compound; case; functional; mean length of its Cu–Cu bonds with the surface prior to the kick [Å]; mean H-Cu bond length between it and the substrate before the kick [Å]; r(Cu–H) within the group, before the kick [Å]; pre-recoil total Bader charge of the fragment [e]; Bader charge on the kicked Cu atom before the kick [e]; pre-recoil average Bader net charge of the copper atoms bonded to it [e]
initially adsorbate-free Cu(110) slab with H added at an areal density of 1.4 nm⁻²; recoil ejection of CuH from the surface, kick along the outward normal to the group CuH as a whole with ligands that it shared with its neighbours, which has 7 Cu-Cu and 2 H-Cu bonds to the surface and whose Cu lies 0.51 Å below the highest atom, 0.72 nm² cell at 0 K; DFT (r2SCAN); 2.50; 1.74; 1.70; -0.18; 0.09; 0.02